Calculated properties

Formula & Space group & Case & Method & Remark & Result \\
\hline
Nb$_4$CrB$_6$ & Cmmm & - & r2SCAN & - & magnetization M 0.19 Bohr magnetons per atom \\
Ti$_6$AgSe$_8$ & R$\bar{3}$ & - & SevenNet-l3i5 (machine-learned potential) & - & isotropic shear modulus μ (Hill approximation) 12.20 GPa; aggregate Young's modulus Y (VRH) 33.30 GPa; C11 48.85 GPa; C12 24.81 GPa; C13 36.78 GPa; C33 115.0 GPa \\
In3B2As5 & Imm2 & +1.5% biaxial strain in the (100) plane & HSE06 & - & theoretical smallest direct gap 0.331 eV \\
NaScAg$_2$Cl$_6$ & R3 & - & PBEsol & without LO-TO splitting & ω$_{max}$(Γ) 286 cm^-1 \\